Cs2Nb3Se6 (P63/mcm) / r2SCAN / net magnetization: 0.0 μB per atom
monoclinic CaGa$_{4}$O$_{7}$ (#11) / r2SCAN / net magnetization: 0.0 μB per atom
tetragonal Pd$_{7}$Se$_{6}$ (#123) / r2SCAN / net magnetization: 0.0 μB per atom
Hf3N4 (C2/c) / r2SCAN / net magnetization: 0.0 μB per atom
orthorhombic Ba$_{4}$Al$_{6}$O$_{12}$(O$_{2}$) (#36) / r2SCAN / net magnetization: 0.0 μB per atom
monoclinic SiAs$_{2}$O$_{7}$ (#4) / r2SCAN / net magnetization: 0.0 μB per atom
tetragonal AgCuAl$_{2}$Te$_{4}$ (#82) / HSE06+D3 / net magnetization: 0.0 μB per atom
elpasolite cesium sodium bismuth chloride / r2SCAN+rVV10 / net magnetization: 0.0 μB per atom
tetragonal ordered Mg$_{0.5}$Zn$_{0.5}$P$_{2}$ (#76) / LAK / net magnetization: 0.0 μB per atom
tetragonal TlMg$_{3}$In$_{5}$Te$_{12}$ (#82) / r2SCAN+rVV10 / net magnetization: 0.0 μB per atom
monoclinic Rb$_{3}$Bi$_{2}$(PO$_{4}$)$_{3}$ (#15) / r2SCAN / net magnetization: 0.0 μB per atom
monoclinic CaLaMgFeO$_{6}$ (#7) / r2SCAN+rVV10 / net magnetization: 0.0 μB per atom
Cu5SeS2 (Cmc21) / r2SCAN / net magnetization: 0.0 μB per atom
Li2LaScO4 (I-42m) / HSE06 / net magnetization: 0.0 μB per atom
CsAs2Se3 (Pnma) / r2SCAN+rVV10 / net magnetization: 0.0 μB per atom
rhombohedral KSc$_{4}$SbAs$_{2}$Te$_{2}$ (#166) / r2SCAN / net magnetization: 0.0 μB per atom
YScSi (I4/mmm) / r2SCAN / net magnetization: 0.3 μB per atom
rhombohedral PdRuF$_{6}$ (#148) / r2SCAN (remark: the magnetic order is undecided) / net magnetization: 0.0 μB per atom
tetragonal MoO(SO$_{4}$) (#85) / r2SCAN / net magnetization: 0.0 μB per atom
tetragonal Hf$_{2}$Pd$_{12}$Cu$_{2}$I$_{3}$ (#115) / r2SCAN+rVV10 / net magnetization: 0.0 μB per atom
triclinic RbTlCa$_{6}$Nb$_{16}$O$_{32}$ (#1) / PBEsol / net magnetization: 0.0 μB per atom
tetragonal Zr$_{7}$AgGa$_{2}$ (#123) / r2SCAN / net magnetization: 0.0 μB per atom
trigonal Tm$_{7}$P$_{3}$S$_{6}$ (#162) / r2SCAN (remark: 4f moments left out) / net magnetization: 0.0 μB per atom
tetragonal BaRhPdInPb (#129) / r2SCAN / net magnetization: 0.0 μB per atom
ScHf3C4 (Pm-3m) / PBEsol / net magnetization: 0.0 μB per atom
tetragonal AuBSe$_{2}$ (#122) / HSE06+D3 / net magnetization: 0.0 μB per atom
orthorhombic TlBiO$_{3}$ (#33) / r2SCAN / net magnetization: 0.0 μB per atom
cubic Co$_{16}$Ni$_{13}$ (#217) / r2SCAN / net magnetization: 1.3 μB per atom
Ge3Sb4O12 (I-43d) / HSE06 / net magnetization: 0.0 μB per atom
triclinic Ni$_{4}$VW$_{3}$O$_{16}$ (#1) / r2SCAN (remark: the magnetic order is undecided) / net magnetization: 0.3 μB per atom
Gd2YO3BrF2 (P-3m1) / r2SCAN+rVV10 / net magnetization: 0.0 μB per atom
triclinic Cs$_{9}$K$_{3}$Mn$_{2}$W$_{4}$O$_{24}$ (#1) / r2SCAN+U (remark: the magnetic order is undecided) / net magnetization: 0.0 μB per atom